DFT results

| crystal | system | functional | remark | activation barrier (from the start of the path) [eV] | transition-state energy (relative to the separated reactants) [eV] |
|---|---|---|---|---|---|
| amorphous SiO₂ slab terminated with OH at an areal density of 4.1 nm⁻² | etch step (*O)SiF3 + HF(g) + MeOH(g) → *OH + CH3OH(g) + SiF4(g) (HF breaking the last Si-O back bond, with MeOH as the proton's relay; once the site has reacted with 2 HF), Si center with bond distances of 1.56, 1.57 and 1.57 Å to F and 1.60 Å to O before reaction, 1.60 Å bond cleaved, 1.45 nm² simulation cell | r2SCAN+rVV10 | this method missed its lab check on barriers; a higher saddle may lie on the way; a lower path may exist; one patch of a glass that a learned potential made; one site of one small amorphous model; the saddle covers only a later part of the step; the surface is metastable, as it has a lower form | 0.83 | -0.63 |